Simulation summary

compound	symmetry	theory	result	experiment
AlCu3	Pmm2	r2SCAN	a 2.724 Å; b-axis length 4.151 Å; lattice parameter c 4.295 Å; density 7.441 g/cc; mean nearest-neighbour (NN) spacing 2.534 Å	-
wurtzite beryllium oxide	-	HSE06	a 2.686 Å; lattice parameter c 4.359 Å; density 3.050 g/cc; mean nearest-neighbour (NN) spacing 1.639 Å; average distance between O and its 4 nearest neighbours 1.641 Å	a = 2.698, c = 4.376 Å (wurtzite), density = 3.0104 g/cm³ (bromellite, X-ray density)